According to DFT-r2SCAN, Cr2MoCo5 [Cmmm, orthorhombic] (remark: doubtful: the cell and its end members may not have kept one structure) has an energy relative to the composition-weighted average of Cr3Co5 and Mo3Co5 in their Cmmm forms of 151.1 meV per atom.